crystal & space group & case & method & result \\
\hline
Ta$_5$NbSb$_2$ & P-4m2 & +1% biaxial strain in the (001) plane & LAK & average volume per atom 19 Å3/atom \\
Ga$_5$AsSb$_4$ & I-4m2 & -1% biaxial strain in the (110) plane & DFT (PBE) & a-axis length 4.337 Å; cell parameter along the c axis 30.19 Å; ρ 5.326 g/cm³; mean NN distance 2.632 Å; shortest Ga nearest-neighbour distance 2.554 Å; longest Ga–neighbour distance in the first coordination sphere 2.666 Å \\
TaW$_2$Mo$_3$ & Pm & - & PET-MAD-S 1.6 (machine-learned potential) & lowest zone-center optical phonon frequency (negative if imaginary) 104.4 cm⁻¹ \\
ScTaFe$_4$ & P-6m2 & no spin & DFT (PBEsol) & average volume per atom 12 Å3/atom \\